DFT results

SiH4 adsorption on fluorinated monoclinic HfO2(001), bridging F coverage 7.6 nm⁻², molecularly adsorbed at 0.95 per nm² | RPA+rSE@PBEsol//r²SCAN+rVV10 (remark: not checked against measurements; one of several forms of this termination; the surface is metastable, as it has a lower form) | adsorption energy E_ads (negative = exothermic) -0.46 eV
trisilylamine adsorbed on bare MgO(100), coverage 0.71 per nm², intact | rev-vdW-DF2//r²SCAN+rVV10 (remark: not checked against measurements; at best metastable, as a reacted form is lower in r2SCAN+rVV10) | adsorption energy E_ads (negative = exothermic) -0.86 eV
SiF3I on Si-terminated tetragonal MoSi2(112) | rev-vdW-DF2 (remark: this method missed its lab check) | E_ads (negative if bound) -0.37 eV | reaction energy of formation from gaseous HF, SiH4, HI and H2 -4.80 eV
CH3I on Mo(111) | r²SCAN+rVV10//rev-vdW-DF2 (remark: the same calculation in rev-vdW-DF2 missed its lab check) | E_ads (negative if bound) -1.33 eV | ΔE_form with CH4, HI and H2 gases as the energy reference -0.60 eV
AlMe2(OiPr) adsorbed on AlN(0001), with NH2 on three in four of the top Al atoms and NH3 on the rest, molecularly adsorbed at 1.00 per nm² | r²SCAN+rVV10 (remark: not checked against measurements; the slab has an unscreened polarization field; counts from the monomer, though the vapour can be largely dimers) | adsorption energy E_ads (negative = exothermic) -1.54 eV
Al(CH3)F2(ads) on RuAl(100) with Al termination | RPBE//rev-vdW-DF2 (remark: the same calculation in rev-vdW-DF2 missed its lab check) | E_ads (negative if bound) -1.75 eV | formation energy ΔEf with respect to solid aluminum and gaseous CH4, HF and H2 -3.63 eV
RuO4 adsorbate on the (0001) surface of α-quartz SiO2 with a geminal silanol coverage of 9.7 per nm², molecularly adsorbed at 0.70 per nm² | r²SCAN+rVV10 (remark: this method missed its lab check) | adsorption energy E_ads (negative = exothermic) -0.40 eV
BH2OC(CF3)(CHC(CF3)(O)) on Ir(211) | r²SCAN+rVV10//rev-vdW-DF2 (remark: the same calculation in rev-vdW-DF2 missed its lab check; a bond is so stretched that an adsorbate may be little more than its pieces; some starts fell apart, so it may be short-lived) | E_ads (negative if bound) -3.40 eV | formation energy w.r.t. BH3(g), H2O(g), CH4(g), HF(g) and H2(g) 5.59 eV
Hf(MeCp)2Me(OMe) adsorbed on Si(100)-(2×1), with one OH and one H on each dimer, and every OH on the same side of the row, molecularly adsorbed at 0.42 per nm² | RPBE-D3//r²SCAN+rVV10 (remark: not checked against measurements) | adsorption energy E_ads (negative = exothermic) -0.84 eV
NH3 adsorbed on hydroxylated monoclinic ZrO2(-111), with 2.3 terminal OH, 2.3 bridging OH and 2.3 H2O per nm², coverage 0.75 per nm², intact | HSE06-D3//r²SCAN+rVV10 (remark: not checked against measurements) | adsorption energy E_ads (negative = exothermic) -1.14 eV
MoOCl4 adsorbed on a bare anatase TiO2(101) slab, molecularly adsorbed at 0.86 per nm² | RPA@PBEsol//r²SCAN+rVV10 (remark: not checked against measurements; partly dissociated, with a bond stretched by over 18%; at best metastable, as a reacted form is lower in r2SCAN+rVV10) | adsorption energy E_ads (negative = exothermic) -1.41 eV
Sn(NMe2)4 adsorbed on 4H-SiC(0001), with one H on each top Si atom, molecularly adsorbed at 1.02 per nm² | r²SCAN+rVV10 (remark: not checked against measurements) | adsorption energy E_ads (negative = exothermic) -0.55 eV
borazine adsorbed on hydroxylated α-Al2O3(0001), with 15.3 bridging OH per nm², molecularly adsorbed at 0.73 per nm² | r²SCAN+rVV10 (remark: not checked against measurements) | adsorption energy E_ads (negative = exothermic) -0.55 eV
atomic F adsorbed on Ru(0001) precovered with 3.9 C per nm², 1.02 nm² cell | rev-vdW-DF2 (remark: this method missed its lab check on clean surfaces; the search may have missed a lower arrangement of the layer) | E_ads (negative if bound) -4.00 eV | adsorption energy difference from the bare surface (positive if weaker) 0.28 eV
InEt3 adsorbed on bare Cu(111), molecularly adsorbed at 0.67 per nm² | rev-vdW-DF2 (remark: the same calculation in r2SCAN+rVV10 missed its lab check; at best metastable, as a reacted form is lower in r2SCAN+rVV10) | adsorption energy E_ads (negative = exothermic) -1.17 eV
ZnEt2 adsorbed on β-Si3N4(0001) with 6.0 OH and 6.0 NH per nm², coverage 0.67 per nm², intact | HSE06-D3//r²SCAN+rVV10 (remark: not checked against measurements; the surface is metastable, as it has a lower form) | adsorption energy E_ads (negative = exothermic) -0.63 eV
C2H6 adsorbed on a free monolayer of MoS2, coverage 0.72 per nm², intact | r²SCAN+rVV10 (remark: not checked against measurements) | adsorption energy E_ads (negative = exothermic) -0.19 eV
SiO on Rh(111) | optB88-vdW//rev-vdW-DF2 (remark: the same calculation in rev-vdW-DF2 missed its lab check) | E_ads (negative if bound) -2.81 eV | ΔE_form with H2O, SiH4 and H2 gases as the energy reference -1.59 eV
SiHCl3 adsorbed on Si-terminated CoSi2(111) precovered with 9.0 Cl per nm², A = 1.12 nm² | RPBE//rev-vdW-DF2 (remark: the same calculation in rev-vdW-DF2 missed its lab check on clean surfaces; the surface itself rearranges; may include a further rebuilding of the surface) | E_ads (negative if bound) 0.15 eV | adsorption energy difference from the bare surface (positive if weaker) -0.07 eV
Cu(acac)2 adsorbed on Al-terminated θ-CuAl2(001) precovered with 2.7 C2H5 per nm², 1.83 nm² cell, acac: acetylacetonate | rev-vdW-DF2 (remark: this method missed its lab check on clean surfaces; the surface itself rearranges; a bond is so stretched that an adsorbate may be little more than its pieces; it may split as it lands) | E_ads (negative if bound) -4.43 eV | adsorption energy difference from the bare surface (positive if weaker) -0.01 eV
CF3 adsorbed on bare Ge(100), with buckled dimers (p(2×2)), coverage 0.78 per nm², intact | rev-vdW-DF2//r²SCAN+rVV10 (remark: the same calculation in r2SCAN+rVV10 missed its lab check) | adsorption energy E_ads (negative = exothermic) -2.16 eV
HF adsorbed on zinc-blende ZnS(110), with one H2S for each top Zn, a third of them split into SH and H, molecularly adsorbed at 0.82 per nm² | ωB97M-V//r²SCAN+rVV10 (remark: not checked against measurements; the surface is metastable, as it has a lower form) | adsorption energy E_ads (negative = exothermic) -0.50 eV
TiCl4 adsorbed on the bare W2N(001) surface (tetragonal, β-Mo2N structure), molecularly adsorbed at 0.68 per nm² | vdW-DF2 (remark: the same calculation in r2SCAN+rVV10 missed its lab check; the surface is metastable, as it has a lower form) | adsorption energy E_ads (negative = exothermic) -3.77 eV
octafluorocyclobutane adsorbed on W(110), with half a layer of O in threefold hollows (2×1), molecularly adsorbed at 0.88 per nm² | r²SCAN+rVV10 (remark: not checked against measurements) | adsorption energy E_ads (negative = exothermic) -0.48 eV